Calculated properties

Ga3B2P3Sb2 in R3m, #160 / DFT (PBEsol) / ΔHf: 0.04 eV/atom
Sb2Ge2O7 in C2/m / revTPSS (remark: doubtful: it includes the strain energy of another functional's geometry) / ΔHf: -1.38 eV/atom
Cu4Al2InBS8 in C2, #5 / rMS-RPBEl (remark: doubtful: it includes the strain energy of another functional's geometry) / ΔHf: -0.48 eV/atom
BeTl2GeTe4 in I-42m / HSE06 hybrid DFT / ΔHf: -0.29 eV/atom